Simulation summary

HSE06 run on zinc-blende SiGe, silver substitutional on silicon (Ag_Si), an ordered alloy, charge +1, spin 1, about Cs symmetry, nucleus: Ag with 4 Ge at 2.52 to 2.58 Å, part of the defect, 2.52 Å from the atom with the most spin (remark: transition-metal guests' couplings missed their lab check; the orbital term is left out, and may be large) finished: ¹⁰⁷Ag dipolar hyperfine coupling T (A∥ = a_iso + 2T) = 7.39 MHz
r2SCAN on HSE06 geometries run on β-trisilicon tetranitride, silver substitutional on silicon (Ag_Si), charge -1, spin 1, about Cs symmetry, nucleus: Ag with 4 N at 2.02 to 2.08 Å, part of the defect and with the most spin (remark: transition-metal guests' couplings missed their lab check; the orbital term is left out, and may be large) finished: ¹⁰⁷Ag dipolar hyperfine coupling T (A∥ = a_iso + 2T) = -7.00 MHz
PBEsol on HSE06 geometries run on 3C-SiC (F-43m), Ag on Si's site, 3C polytype, charge -2, spin 1/2, about C3v symmetry, nucleus: Ag with 4 C at 2.15 to 2.16 Å, part of the defect, 2.16 Å from the atom with the most spin (remark: transition-metal guests' couplings missed their lab check; a mean over unlike nuclei or directions; the orbital term is left out, and may be large) finished: ¹⁰⁷Ag dipolar hyperfine coupling T (A∥ = a_iso + 2T) = -17.8 MHz
PBEsol on HSE06 geometries run on wurtzite ZnO (P63mc), Ag on Zn's site next to N on O's site, charge +3, spin 1/2, about Cs symmetry, nucleus: Ag with 2 O at 2.00 Å and 1 N at 2.04 Å, part of the defect, 2.04 Å from the atom with the most spin (remark: transition-metal guests' couplings missed their lab check; the orbital term is left out, and may be large) finished: ¹⁰⁷Ag dipolar hyperfine coupling T (A∥ = a_iso + 2T) = 0.76 MHz